{"compound": "N dangling bond with three Ga back bonds close to the interface of Si₃N₄ on (11̄00) GaN", "system": "1.0 Å into the GaN from interface 2, total charge 0, reaction: N• + H2 → N-H + H", "method": "RPBE", "remark": "one path at one site in one model; the start was held apart, and is no minimum; not checked against measurements", "ΔE_rxn [eV]": -0.86}
{"compound": "gas-phase dissociation ZnEt(nPr)⁺ → ZnEt + nPr⁺ (rearranged)", "method": "ωB97M-V//ωB97X-D3(BJ)", "remark": "not checked against measurements", "ΔE_diss(0 K) [eV]": 1.82}
{"compound": "an O vacancy in amorphous In-Ga-Zn oxide (In:Ga:Zn = 2:3:1)", "system": "174-atom sample no. 8, Fermi level at the conduction band minimum, against ½O2", "method": "DD-PBE0", "remark": "a learned potential made the glass; not checked against measurements", "formation energy E^f[X^q] of the lowest-energy site, q = 0 [eV]": 2.36}
{"compound": "Hf0.5Zr0.5O2:Eu (6.25 cat%) in the monoclinic P21/c phase with compensating V_O on 1.56% of sites", "system": "stress-free, one quasi-random Hf15Zr15Eu2O63 cell", "method": "DFT-r2SCAN", "remark": "not checked against measurements", "mean optical dielectric constant": 4.64}
{"compound": "a-InGaZnO4 (cooling rate 270 K/ps)", "system": "O atom (bonded to 3 In and 1 Zn; to 2 In and 1 Zn without the defect; 3.79 Å from the defect) at interstitial H (charge -1; as a hydroxyl; nearest metals Zn at 2.4 Å, Ga at 2.4 Å, Ga at 2.8 Å, Ga at 3.4 Å and Ga at 3.6 Å)", "method": "LAK on r2SCAN geometries", "remark": "such values missed their lab check; a learned potential made the glass; metals trap two of the electrons, and in HSE06 such forms are almost never as stable as charge +1; includes a lasting rearrangement of the glass", "electric quadrupole coupling constant C_Q of the O-17 nucleus [MHz]": -1.02}
{"compound": "tetragonal ZrO2:Si (P42/nmc, Si at 6.25% of cations)", "system": "clamped to the polar phase's (111) plane at 0% biaxial strain, in its own lowest orientation, one quasi-random Zr30Si2O64 cell", "method": "DFT-PBEsol", "remark": "not checked against measurements", "computed band gap E_g (counting any defect levels) [eV]": 4.07}
{"compound": "α-cristobalite SiO2(101) surface with 4.9 single silanol groups per nm²", "system": "C atom (in CH3Al; bonded to 3 H and Al) of the adsorbed product of the step O-AlMe2* + H → O-AlMe* + CH4 (earlier: AlMe3 monomer binds at O-H and loses Me as CH4), coverage 0.61 per nm²", "method": "r2SCAN on r2SCAN+rVV10 geometries", "remark": "the product may have lower forms", "atoms-in-molecules (AIM) charge on C in the ground state [e]": -0.68, "Q_Bader of C (final state, incl. core-hole charge) [e]": -1.35, "extra electrons in the adsorbate's Bader volumes with the core hole relative to the ground state (overestimate of charge transfer)": 0.13}
{"compound": "amorphous HfO2 at 6.7 OH per nm² with surface O-MoO2Cl* formed via O-H* + MoO2Cl2 → O-MoO2Cl* + HCl", "system": "reaction MoO2Cl* + H2 → MoHO2* + HCl, 1.19 nm² cell, gas at 10 Pa", "method": "transition-state theory on ωB97M-V//r2SCAN+rVV10", "remark": "not checked against measurements; no saddle was found; one patch of a glass that a learned potential made", "log10 of the reactive uptake coefficient at 250 °C": -14.9}
{"compound": "Ge wet-etch step modeled by Ge-Ge cleavage of the GeH2(GeH3)-GeH3 cluster with NH3 in water", "system": "3 further explicit waters, etchant at 1 mol/L, direct path with no adduct", "method": "r2SCAN-D4/SMD//B3LYP-D4", "remark": "this method missed its lab check; ωB97M-V's barriers for Ge and SiGe are far above those from measured etch rates", "Gibbs free energy barrier at 25 °C (largest rise from the reactants or any preceding minimum) [kJ/mol]": 147.7, "log10 of the Eyring rate constant per bond (s⁻¹) at 25 °C and 1 M etchant": -13.1}
{"compound": "freestanding (010)-oriented Hf0.5Zr0.5O2 thin film 6 cation layers thick, cut from the ferroelectric orthorhombic Pca2_1 phase", "system": "polar axis c, Hf and Zr in alternate planes, with 1 HCl taken up on each face per 27 Å² cell", "method": "r2SCAN+rVV10", "remark": "not checked against measurements; sensitive to the arrangement of H; the k-mesh can miss a band edge", "ionisation potential averaged over the two faces [eV]": 7.78, "average electron affinity (EA) of the top and bottom surfaces [eV]": 3.81, "computed band gap E_g (counting any surface states) [eV]": 3.97}
{"compound": "amorphous Si3N4 bearing 4.3 NH2 groups and 4.3 NH groups per square nanometer", "system": "surface Si atom (bonded to 3 N, and to N of the adsorbate; 1.3 Å below the adsorbate-free surface's top heavy atom) beside intact adsorbed Ti(NMe2)4, coverage 0.86 per nm²", "method": "PBEsol ΔSCF on r2SCAN+rVV10 geometries", "remark": "its lab check passed, but had no case like this; one small patch, and a learned potential made the glass; the surface is metastable, as it has a lower form; partly dissociated, with a bond stretched by over 18%; a bond of the surface opens", "Si 2p3/2 XPS binding energy referred to the vacuum level of the surface before adsorption and calibrated to a single measured peak [eV]": 105.78, "XPS chemical shift of Si 2p3/2 from the substrate component [eV]": 0.67}
{"compound": "substitutional B at a site 4.3 Å below the Rh(111) surface", "system": "B relaxes off the site", "method": "rev-vdW-DF2", "height of the boron atom over the uppermost atoms of the pristine surface [Å]": -3.72, "off-centre displacement of the boron atom [Å]": 1.14, "d_min(B–Rh) [Å]": 2.06, "net Bader charge of B [e]": 0.31, "max. host atom displacement [Å]": 0.07}
{"compound": "bare Ru(0001)", "system": "C atom (bonded to 3 H and C) of intact adsorbed MeCHO, coverage 0.99 per nm²", "method": "r2SCAN ΔSCF on r2SCAN+rVV10 geometries", "remark": "at best metastable, as a reacted form is lower", "Fermi-referenced C 1s XPS binding energy calibrated to a single measured peak [eV]": 284.53}
{"compound": "pristine (111) facet of Cu", "system": "ordered monolayer of the phosphonic acid C11H25O3P (R-PO(OH)2 → RPO3H* + ½ H2, R = undecyl), 3.64 molecules per nm², 1 per cell", "method": "rev-vdW-DF2", "remark": "not checked against measurements", "monolayer formation energy per molecule from the uncoated substrate and the vapor (negative values favorable) [eV]": -2.14, "reaction energy per unit area relative to the uncoated surface and gas-phase molecules (negative = favorable) [eV/nm²]": -7.8, "surface work function prior to functionalisation [eV]": 5.07}
{"compound": "Co_5/ML-WSe2 (ML = monolayer)", "system": "lowest flat-lying form", "method": "r2SCAN+rVV10", "shortest intracluster Co–Co distance [Å]": 2.31, "shortest distance to a surface Se atom [Å]": 2.39, "total Bader charge of the cluster [e]": 0.61, "net spin magnetisation of the cluster by Hirshfeld partitioning [Bohr magnetons]": 10.8, "binding energy of the cluster to the surface, relative to the free cluster in the same frozen geometry (positive if bound) [eV]": 2.90}
{"compound": "dissociation of adsorbed C2H4 into adsorbed CH2CH and adsorbed H on the Ru/Si-terminated (110) surface of CsCl-type RuSi", "method": "harmonic transition-state theory on RPBE//rev-vdW-DF2", "lg(k_fwd/s⁻¹) at 200 °C": 2.9, "lg(k_fwd/s⁻¹) at 300 °C": 4.5, "lg(k_fwd/s⁻¹) at 400 °C": 5.7, "common logarithm of the rate constant of the back reaction in s⁻¹ per site, at 300 °C and unit coverages": 8.7, "common logarithm of the reaction probability per molecule striking the surface from the gas at 300 °C": -9.9}
{"compound": "Si-O bond breaking by OH⁻ in the water-solvated Si(CH3)(OH)2-OSi(OH)3 cluster model of a low-permittivity organosilicate", "system": "3 further explicit waters, etchant at 1 mol/L, associative path", "method": "ωB97M-V/C-PCM//B3LYP-D4", "remark": "this method missed its lab check", "Gibbs free energy barrier at 25 °C (largest rise from the reactants or any preceding minimum) [kJ/mol]": 61.3, "log10 of the Eyring rate constant per bond (s⁻¹) at 25 °C and 1 M etchant": 2.0}
{"compound": "aqueous [Cu(C3H6NO2)(H2O)] complex", "system": "distorted T-shaped, singlet, ligand bound by 1 amine N and 1 carboxyl O; ligand, in any protonation state: L-alaninate", "method": "B3LYP-D4/C-PCM with no outer waters", "O–H bond length for the most positively charged H [Å]": 0.972, "ZPVE [kJ/mol]": 319.8, "number of atoms coordinated to Cu": 3}
{"compound": "Al-Ti compound Al2Ti", "space_group": "Cmmm", "system": "0.2 at.% excess Ti, with the a axis shorter than b", "method": "RPBE + transition-state theory with r2SCAN vibrations", "remark": "the same calculation in r2SCAN missed its lab check on diffusion in compounds; a lower path may exist", "activation energy for net-transport (not tracer) diffusion of Al along the a axis at 300 °C [eV]": 2.21, "log₁₀ of the a-axis Al diffusivity for net mass transport (not the tracer diffusivity) in cm²/s at 100 °C": -32.3, "log₁₀ of the a-axis Al diffusivity for net mass transport (not the tracer diffusivity) in cm²/s at 300 °C": -21.9, "log₁₀ of the a-axis Al diffusivity for net mass transport (not the tracer diffusivity) in cm²/s at 400 °C": -19.0}
{"compound": "amorphous Al2O3 with 7.2 OH per nm²", "system": "reaction O-H* + MoCp2H2 → O-MoH2(C5H5)* + CpH (MoCp2H2 = bis(cyclopentadienyl)dihydridomolybdenum) at a full inhibitor layer of acetylacetone (enol) (bound by Hacac + OH* → C5H7O2* + H2O; 3.6 per nm²), 1.11 nm² cell, gas at 10 Pa", "method": "transition-state theory on rev-vdW-DF2//r2SCAN+rVV10", "remark": "not checked against measurements; from a constrained structure, not a true saddle; one patch of a glass that a learned potential made; the slab has a lower form; with estimated vibrations", "Arrhenius activation energy for reaction from the adsorbed state (250 °C) [eV]": 4.87, "log k (base 10, k in s⁻¹) for the surface reaction from the adsorbed state at 250 °C": -34.6, "log10 of the reactive uptake coefficient at 250 °C": -47.3}
{"compound": "oxidation of the Si–Ge bond in the SiGe cluster model SiH2(GeH3)-GeH3 by H2O2 in aqueous solution", "system": "3 further explicit waters, etchant at 1 mol/L, an alternative to the lowest path found, one-step oxidation", "method": "LC-ωPBE-D3(BJ)/SMD//B3LYP-D4", "remark": "this method missed its lab check; ωB97M-V's barriers for Ge and SiGe are far above those from measured etch rates", "Gibbs free energy barrier at 25 °C (largest rise from the reactants or any preceding minimum) [kJ/mol]": 152.3}
{"compound": "H2F3⁻-mediated Si–N bond breaking in the Si(OH)3-NHSiH3 cluster model of silicon nitride in water", "system": "3 further explicit waters, etchant at 1 mol/L, associative path", "method": "LC-ωPBE-D3(BJ)/SMD//B3LYP-D4", "remark": "this method missed its lab check; the change with temperature is unreliable; ωB97M-V's Si-N barriers are far below those from measured etch rates", "log10 of the Eyring rate constant per bond (s⁻¹) at 80 °C and 1 M etchant": 2.5}
{"compound": "zinc blende indium phosphide", "space_group": "F-43m", "system": "Pb_In", "method": "r2SCAN+rVV10 with HSE06 band edges", "remark": "a further charge may be stable; this method missed its lab check", "highest stable charge state [e]": 1, "lowest charge state that is stable [e]": 0.00}
{"compound": "the aqueous cleavage of the Si-Ge bond of SiH2(OH)-Ge(GeH3)3 (a cluster model of SiGe) by F⁻", "system": "3 further explicit waters, etchant at 1 mol/L, associative path", "method": "r2SCAN-D4/SMD//B3LYP-D4", "remark": "this method missed its lab check; ωB97M-V's barriers for Ge and SiGe are far above those from measured etch rates", "Gibbs free energy barrier at 25 °C (largest rise from the reactants or any preceding minimum) [kJ/mol]": 45.1, "log10 of the Eyring rate constant per bond (s⁻¹) at 25 °C and 1 M etchant": 4.9}
{"compound": "isolated H⁰–Pd⁰ atom pair", "system": "lowest electronic state found, head-on collision, by centre-of-mass energy", "method": "scalar-relativistic MP2", "remark": "not checked against measurements", "classical turning point at 1000 eV [Å]": 0.1922, "classical turning point at 3000 eV [Å]": 0.1032}
{"compound": "the aqueous cleavage of the Si-N bond of SiF3-NHSiH3 (a cluster model of silicon nitride) by F⁻", "system": "no further explicit waters, etchant at 1 mol/L, associative path", "method": "LC-ωPBE-D3(BJ)/SMD//B3LYP-D4", "remark": "this method missed its lab check; the change with temperature is unreliable; rough, as its top isn't a saddle; with so few waters the separated reactants lie too high, so the etchant seems too reactive; ωB97M-V's Si-N barriers are far below those from measured etch rates", "log10 of the Eyring rate constant per bond (s⁻¹) at 80 °C and 1 M etchant": -21.8}
{"compound": "Si(100)-2×1 surface with one NH2 and one H per dimer and all NH2 groups aligned on one side of the row", "system": "reaction N-H* + GaMe3 → N-GaMe2* + CH4 (first ligand exchange), 1.18 nm² cell", "method": "transition-state theory on rev-vdW-DF2//r2SCAN+rVV10", "remark": "r2SCAN+rVV10 missed its lab check on barriers", "log10 of the rate constant (s⁻¹) for reaction from the adsorbed state at 300 °C": 4.4, "log10 of the rate constant (s⁻¹) for reaction from the adsorbed state at 400 °C": 5.8}
{"compound": "gas-phase dissociative ionization e⁻ + Si(OtBu) → Si + OtBu⁺ (rearranged) + 2 e⁻", "method": "CCSD(T)//ωB97X-D3(BJ)", "remark": "not checked against measurements", "thermodynamic threshold energy at 0 K [eV]": 10.55}
{"compound": "N-decorated O vacancy near the interface of amorphous Al2O3 on amorphous InGaZnO4", "system": "0.2 Å into the amorphous InGaZnO4 from interface 1", "method": "DFT-HSE06", "remark": "one site in one model", "net spin moment of the cell at charge -1 [Bohr magnetons]": 0.00, "d_min of the N atom (bond to Ga, q = -1) [Å]": 1.852, "IAO charge on the nitrogen atom (q = -1) [e]": -1.23}
{"compound": "CHC* → CH* + C* on Mo(110)", "method": "harmonic transition-state theory on optB88-vdW//rev-vdW-DF2", "remark": "the same calculation in rev-vdW-DF2 missed its lab check on barriers", "lg(k_fwd/s⁻¹) at 200 °C": -0.2, "lg(k_fwd/s⁻¹) at 300 °C": 2.2, "lg(k_fwd/s⁻¹) at 400 °C": 3.9, "common logarithm of the rate constant of the back reaction in s⁻¹ per site, at 300 °C and unit coverages": 1.6}
{"compound": "clean AlAs(110) slab", "system": "reaction SiH4(g) → SiH3* + H* (dissociative adsorption; SiH3 goes to the As atom and H to the Al atom) at two bonded surface atoms (bare Al and bare As), 1.36 nm² cell", "method": "r2SCAN+rVV10", "length of the new silicon–arsenic bond in the reaction product [Å]": 2.34, "length of the new hydrogen–aluminum bond in the reaction product [Å]": 1.59}
{"compound": "isolated C⁰–Ir⁰ atom pair", "system": "lowest electronic state found, head-on collision, by centre-of-mass energy", "method": "scalar-relativistic PBE0", "remark": "not checked against measurements; lacks spin-orbit coupling, which matters here", "classical turning point at 1 eV [Å]": 1.261, "classical turning point at 3 eV [Å]": 1.230, "classical turning point at 10 eV [Å]": 1.151, "classical turning point at 30 eV [Å]": 1.022, "classical turning point at 100 eV [Å]": 0.834}